First-principles data

When Pd at the Zn position in wurtzite ZnO (P63mc, no. 186) (charge state +1, 3 unpaired electrons, free-carrier scattering neglected, defect concentration 1 × 10²⁰ cm⁻³, directionally averaged) is calculated with HSE06 (partly with r2SCAN force constants) + T-matrix and Boltzmann transport (remark: the same calculation in r2SCAN missed its lab check on dopants that give free carriers; the defect's scattering is probably a little low; leaves out scattering by the defect's spin or reorientation), the phonon thermal conductivity at 300 K with defect-induced force-constant changes but no mass difference is 47.2 W/(m K). We ran HSE06 (partly with r2SCAN force constants) + T-matrix and Boltzmann transport on Cd at the Si position in 4H-SiC (4H, Si(h) site, charge state +1, 3 unpaired electrons, free-carrier scattering neglected, defect concentration 1×10²⁰ cm⁻³, directionally averaged) (remark: the same calculation in r2SCAN missed its lab check on dopants that give free carriers; the defect's scattering is probably a little low; leaves out scattering by the defect's spin or reorientation; from a small supercell, whose images affect the defect strongly) and found that its lattice thermal conductivity κ_L at 300 K for a boundary mean free path of 20 nm is 25.5 W/(m K), its lattice thermal conductivity κ_L at 300 K for a boundary mean free path of 100 nm is 54.2 W/(m K) and its lattice thermal conductivity κ_L at 300 K for a boundary mean free path of 1000 nm is 87.5 W/(m K). When N in an interstitial position in c-BP (-1 charge state, 1 × 10²⁰ defects per cm³, excluding phonon scattering by free carriers) is calculated with PBEsol (partly with r2SCAN force constants) + T-matrix and Boltzmann transport (remark: the same calculation in r2SCAN missed its lab check on dopants that give free carriers; may not be converged in the phonon mesh; from a small supercell, whose images affect the defect strongly; rough, as an atom is too loosely held to be harmonic), the lattice thermal conductivity κ_L at 300 K for a boundary mean free path of 20 nm is 28.0 W/(m K), the lattice thermal conductivity κ_L at 300 K for a boundary mean free path of 100 nm is 68.4 W/(m K) and the lattice thermal conductivity κ_L at 300 K for a boundary mean free path of 1000 nm is 144 W/(m K). When Ta at the Al position in zinc-blende AlAs (F-43m, no. 216) (+2 charge state, 1 × 10²⁰ defects per cm³, excluding phonon scattering by free carriers) is calculated with HSE06 (partly with r2SCAN force constants) + T-matrix and Boltzmann transport (remark: the same calculation in r2SCAN missed its lab check on dopants that give free carriers; the defect's scattering is probably a little low; from a small supercell, whose images affect the defect strongly), the phonon thermal conductivity at 300 K with defect-induced force-constant changes but no mass difference is 41.6 W/(m K). When a substitutional Se impurity in diamond cubic Si (charge state 0, 1×10²⁰ defects per cm³) is calculated with PBEsol (partly with r2SCAN force constants) + T-matrix and Boltzmann transport (remark: the same calculation in r2SCAN missed its lab check; rough, as its electronic state depends on the k-points; the force constants are rough; sensitive to a small gap between the defect's levels), the lattice thermal conductivity κ_L at 300 K in the mass-only approximation for defect scattering is 82.9 W/(m K) and the phonon thermal conductivity at 300 K with defect-induced force-constant changes but no mass difference is 70.2 W/(m K). When Sc at the In position in bixbyite In2O3 (indium site of C2 point symmetry, charge q = +2, scattering from mobile carriers omitted, [defect] = 1 × 10²⁶ m⁻³) is calculated with r2SCAN + T-matrix and Boltzmann transport (remark: this method missed its lab check on dopants that give free carriers), the lattice thermal conductivity κ_L at 300 K in the mass-only approximation for defect scattering is 13.0 W/(m K). When Ni in an interstitial position in α-Al2O3 (neutral defect, directionally averaged) is calculated with PBEsol (partly with r2SCAN force constants) + T-matrix and Boltzmann transport (remark: the same calculation in r2SCAN missed its lab check), the lattice thermal conductivity (LTC) with 1 × 10^17 defects/cm^3 at T = 300 K is 36.4 W/(m K), the phonon heat conductivity for 1 × 10¹⁸ defects per cubic centimetre at 300 K is 36.2 W/(m K), the lattice heat conductivity for 1 × 10¹⁹ defects per cubic centimeter at 300 K is 34.0 W/(m K), the k_ph (300 K, defect conc. 1e20 cm⁻³) is 24.1 W/(m K) and the lattice part of the thermal conductivity at 300 K with 1 × 10²¹ defects per cm³ is 9.61 W/(m K). We ran HSE06 (partly with r2SCAN force constants) + T-matrix and Boltzmann transport on Zr at the Mg position in MgO (Fm-3m, no. 225) (charge state +1, 1 unpaired electron, free-carrier scattering neglected, defect concentration 1 × 10²⁰ cm⁻³) (remark: the same calculation in r2SCAN missed its lab check on dopants that give free carriers; the defect's scattering is probably a little low; leaves out scattering by the defect's spin or reorientation) and found that its phonon thermal conductivity at 300 K with defect-induced force-constant changes but no mass difference is 45.8 W/(m K).